According to DFT-r2SCAN, Am1 O6 Pa2 (#164) has a ρλ product along the least favorable axis of 62.6 ×10⁻¹⁶ Ω m².
According to r2SCAN+rVV10, CsNaPaS3 (P21/m) has a V_zz(Cs) of -15.3 ×10²¹ V/m², an EFG asymmetry parameter η at the Cs site of 0.03, a Cs NQCC (absolute value) of 1.27 MHz, a highest nuclear quadrupole resonance frequency of cesium of 0.271 MHz, a V_zz(Na) of -0.97 ×10²¹ V/m² and an EFG asymmetry parameter η at the Na site of 0.73.
At the r2SCAN+U level, Cu7 Mn11 O24 (#1) shows a Cu 3d PDOS per atom integrated over occupied states of 9.6, an occupied Cu 3d band center relative to the Fermi level of -2.23 eV, a Mn 3d PDOS per atom integrated over occupied states of 4.9, an occupied Mn 3d band center relative to the Fermi level of -4.92 eV, an O 2p PDOS per atom integrated over occupied states of 5.0 and an occupied O 2p band center relative to the Fermi level of -4.81 eV.
According to r2SCAN+rVV10, Cl4 Np2 O3 (#2) has a Bader partial charge averaged over Np sites of 2.65 e, a Bader partial charge averaged over O sites of -1.00 e and a Bader partial charge averaged over Cl sites of -0.57 e.